Simulation summary

formula & case & method & remark & result \\
\hline
wurtzite GaN with Y on 8.33% of the cation sites & (0001) film at -2% biaxial strain, one quasi-random Ga44Y4N48 cell, uniform polarization reversal through the layered hexagonal structure & r²SCAN+rVV10 & not checked against measurements & ΔEsw (switching barrier) 594.6 meV per formula unit; total energy change on polarization reversal with the dopant configuration frozen 0.4 meV per formula unit \\
polar orthorhombic (Pca21) ZrO2 with Gd on 3.12% of the cation sites and Ta on 3.12% of the cation sites & stress-free, one quasi-random Zr30GdTaO64 cell, uniform polarization reversal with the polar and spacer layers swapping roles & DFT (PBEsol) & not checked against measurements; another path to the same state is lower & ΔEsw (switching barrier) 100.5 meV per formula unit \\
indium-doped wurtzite AlN (33.3% of cation sites) & film orientation (0001), -2% biaxial strain, single quasi-random Al32In16N48 supercell, lowest unconstrained path located for switching 48 formula units & DFT (PBEsol) & not checked against measurements & ΔEsw (switching barrier) 98.7 meV per formula unit \\
Pca2₁ HfO2 with 6.25% Sr on cation sites, compensated by vacancies on 3.12% of O sites & 0 GPa, one Hf30Sr2O62 quasirandom supercell, lowest of the unconstrained ferroelectric switching paths found, 32 formula units & DFT (PBEsol) & not checked against measurements & ΔEsw (switching barrier) 24.9 meV per formula unit \\
Pca2₁ ZrO2 with 6.25% Ca on cation sites, compensated by vacancies on 3.12% of O sites & fully relaxed, one Zr30Ca2O62 SQS, uniform shift-across (SA) switching path through Pbcm, O passing through the cation planes & DFT (PBEsol) & not checked against measurements; the polar phase is strongly distorted & ΔEsw (switching barrier) 152.9 meV per formula unit; total energy change on polarization reversal with the dopant configuration frozen 8.0 meV per formula unit; spontaneous polarization Ps (half the switched charge along c) 76.7 μC/cm2 \\
polar orthorhombic (Pca21) ZrO2 & (001) film at -2% biaxial strain, uniform polarization reversal with oxygen crossing the cation planes, through Pbcm & RPA@r²SCAN on r²SCAN+rVV10 geometries & not checked against measurements & ΔEsw (switching barrier) 143.8 meV per formula unit \\
polar orthorhombic (Pca21) Hf0.5Zr0.5O2 with Ce on 6.25% of the cation sites & ε = 0% (biaxial), (111) film, Hf15Zr15Ce2O64 SQS supercell, uniform P reversal, oxygen moving across the cation planes via a Pbcm structure & HSE06 on r²SCAN+rVV10 geometries & not checked against measurements & ΔEsw (switching barrier) 179.6 meV per formula unit \\
wurtzite GaN with Sr on 8.33% of the cation sites and Zr on 8.33% of the cation sites & stress-free, one quasi-random Ga40Sr4Zr4N48 cell, lowest unconstrained path found for polarization reversal in 48 formula units & r²SCAN+rVV10 & not checked against measurements & ΔEsw (switching barrier) 93.4 meV per formula unit \\
boron-doped wurtzite AlN (4.17% of cation sites) & film orientation (0001), +3% biaxial strain, single quasi-random Al46B2N48 supercell, lowest unconstrained path located for switching 48 formula units & DFT-LDA & not checked against measurements & ΔEsw (switching barrier) 75.0 meV per formula unit \\
wurtzite-structure ZnO & (0001) film, +1% biaxial strain, homogeneous polarization switching via the h-BN-like structure & HSE06 on r²SCAN+rVV10 geometries & not checked against measurements & ΔEsw (switching barrier) 235.6 meV per formula unit \\
polar orthorhombic (Pca21) HfO2 & (011)-oriented film under -2% epitaxial (biaxial) strain, coherent switching in which polar and spacer layers interchange & r2SCAN meta-GGA & not checked against measurements & ΔEsw (switching barrier) 75.0 meV per formula unit; spontaneous polarization Ps (half the switched charge along c) 56.6 μC/cm2 \\
dysprosium-doped wurtzite GaN (25% of cation sites) & 0 GPa, one Ga36Dy12N48 quasirandom supercell, spatially uniform +P to −P switching through P6_3/mmc & DFT (PBEsol) & not checked against measurements & ΔEsw (switching barrier) 293.7 meV per formula unit; total energy change on polarization reversal with the dopant configuration frozen 8.4 meV per formula unit; spontaneous polarization Ps (half the switched charge along c) 114.1 μC/cm2 \\
Pca2₁ Hf0.5Zr0.5O2 with 6.25% Dy on cation sites, compensated by vacancies on 1.56% of O sites & 0 GPa, one Hf15Zr15Dy2O63 quasirandom supercell, lowest of the unconstrained ferroelectric switching paths found, 32 formula units & DFT (PBEsol) & not checked against measurements & ΔEsw (switching barrier) 38.7 meV per formula unit \\
Pca2₁ ZrO2 with 3.12% Mg on cation sites, compensated by vacancies on 1.56% of O sites & film orientation (001), +2% biaxial strain, single quasi-random Zr31MgO63 supercell, lowest unconstrained path located for switching 32 formula units & DFT-LDA & not checked against measurements; the path passes a structure below both polar states; its saddle is one of uniform reversal & ΔEsw (switching barrier) 23.5 meV per formula unit \\
polar orthorhombic (Pca21) HfO2 with Sr on 3.12% of the cation sites and compensating vacancies on 1.56% of the O sites & (111) film at +2% biaxial strain, one quasi-random Hf31SrO63 cell, uniform polarization reversal with oxygen crossing the cation planes, through Pbcm & HSE06 on r²SCAN+rVV10 geometries & not checked against measurements & ΔEsw (switching barrier) 192.6 meV per formula unit \\
Pca2₁ HfO2 with 6.25% Lu on cation sites, compensated by vacancies on 1.56% of O sites & zero stress, one Hf30Lu2O63 SQS supercell, coherent switching path through the t-phase & r2SCAN meta-GGA & not checked against measurements; the tetragonal structure is distorted & ΔEsw (switching barrier) 65.9 meV per formula unit; total energy change on polarization reversal with the dopant configuration frozen 11.4 meV per formula unit; spontaneous polarization Ps (half the switched charge along c) 48.1 μC/cm2 \\